Simulation summary

AlN, complex of Al-site Hf and Al-site Ti (Hf_Al–Ti_Al), charge -1, spin 3/2, about C1 symmetry, nucleus: Al with 4 N at 1.80 to 1.91 Å, 3.2 Å from the atom with the most spin
functional: DD-PBE0 on HSE06 geometries
remark: the ground state is unsure
²⁷Al nuclear quadrupole coupling constant (NQCC): 4.36 MHz
Voronoi spin population of the atom: 0.015 electrons

chlorine-passivated Si0.5Ge0.5(100)-2×1 surface with a single Cl bonded to every dimer atom, etch step (*Si)GeCl3 + *Si-Cl → *Si-*Si + GeCl4(g), where the two that stay were already bonded before the step (GeCl4 leaving, with a neighbour's Cl; once the site has reacted with 2 HCl), at the Ge that starts bonded to Cl at 2.15, Cl at 2.16, Cl at 2.16 and Si at 2.45 Å, whose 2.45 Å bond breaks, 1.22 nm² cell
functional: HSE06-D3(BJ)//r²SCAN+rVV10
remark: includes the strain of a crowded layer; its k-points omit Γ, so the gap may be too wide; may include the relief of strain in an etched pit; one random arrangement of the alloy
computed electronic gap of the thin product slab (surface states included, no gas-phase products present): 1.43 eV
slab HOMO energy vs. vacuum after reaction, with any gas-phase product removed: -6.55 eV
position of the slab's lowest empty electronic level after the step and loss of any gaseous product (vacuum level set to zero): -5.12 eV

alpha-Al2O3 (R-3c), Zn on Al's site next to a vacancy of Al, charge -2, spin 1, about C1 symmetry, nucleus: O with 2 Al at 1.85 to 1.90 Å and 1 Zn at 2.12 Å, 3.25 Å from the atom with the most spin
functional: r²SCAN on HSE06 geometries
quadrupolar coupling constant χ of oxygen-17: -12.1 MHz
Voronoi spin population of the atom: 0.688 electrons

SiO2 (amorphous, OH coverage 4.1 nm⁻²), reaction O-H* + O-Al(acac)2* → (O)2Al(acac)* + Hacac (later ligand exchange; following O-H* + Al(acac)3 → O-Al(acac)2* + Hacac; the grafted Al is bonded to one O of the surface), 1.45 nm² cell
functional: r²SCAN+rVV10
remark: not checked against measurements; one patch of a glass that a learned potential made
best-site reaction energy to the separated products: 1.67 eV

Cu substituting for Si at the coincidence interface of B20 CoSi(001) with Ta-terminated WC-type TaN(0001), one solute atom per 1.54 nm², matched at 8:21 surface cells, rotated by 0°, TaN strained by -0.5% and -1.5%
functional: DFT-PBEsol
remark: the same calculation in r2SCAN missed its lab check; an idealized interface, with no sites tried inside the TaN; the interface was relaxed in a higher electronic state; the conductor would break within itself first
ΔW_sep per solute atom (Rice-Wang), solute on the TaN fracture surface, negative for embrittlement: 1.71 eV

rock-salt PbSe (Fm-3m), Pb-site Ir (Ir_Pb)
functional: DFT-HSE06
remark: this method missed its lab check
highest stable charge state: 1 e
lowest thermodynamically stable charge state: 0.00 e

O vacancy with added H near the amorphous SiO2/amorphous InGaZnO4 interface, 1.5 Å into the amorphous SiO2 from interface 2
functional: DFT-HSE06
remark: one site in one model; not checked against measurements
E_bind of H (isolated-atom reference, positive = stable against loss of the atom), same charge +1 with and without the atom: 3.80 eV

bare WC(0001), ending in W, ordered monolayer of the amine C12H27N (R-NH2 → RNH2*, R = dodecyl), 4.55 molecules per nm², 1 per cell
functional: optB88-vdW on rev-vdW-DF2 geometries
remark: this kind of calculation missed its lab check; such changes were mostly too negative; noisy by about 0.05 eV
work function shift relative to the uncoated surface: -2.80 eV

HI* → H* + I*, IrAl(110), Al/Ir-terminated, 4.9 I·nm⁻² pre-adsorbed, 1.02 nm² cell
functional: r²SCAN+rVV10//rev-vdW-DF2
remark: the same calculation in rev-vdW-DF2 missed its lab check on clean surfaces' barriers; the clean surface's value is doubtful
ΔΔE_TS (covered − clean, each vs. gas phase): 0.31 eV

ferroelectric orthorhombic HfO2, complex of Hf-site Si and a native O interstitial (Si_Hf–O_i), charge -1, spin 1/2, about C1 symmetry, nucleus: O with 1 Si at 1.76 Å, 1 O at 1.98 Å and 2 Hf at 2.13 to 2.26 Å, part of the defect and with the most spin
functional: r²SCAN on HSE06 geometries
remark: this charge is never the stable one; the electron may be partly the host's own
Voronoi spin population of the atom: 0.468 electrons

a single Mn adatom on monolayer h-BN under 1.5% of biaxial tension
functional: r²SCAN+rVV10
remark: this method missed its lab check on metal adatoms
Ead, free-atom reference (negative for exothermic adsorption): -0.164 eV

amorphous indium zinc oxide with an atomic In:Zn ratio of 1:1, In atom (bonded to 5 O; to 6 O without the defect; 3.99 Å from the defect) at an O vacancy holding two H (charge +2; as one H on metal and a hydroxyl; the missing O was bonded to 3 In; nearest metals In at 1.9 Å, In at 2.3 Å, In at 2.7 Å, Zn at 3.3 Å and Zn at 3.4 Å)
functional: LAK on r²SCAN geometries
remark: such values missed their lab check, which had only other elements; a learned potential made the glass; includes a lasting rearrangement of the glass
¹¹⁵In C_Q: 329 MHz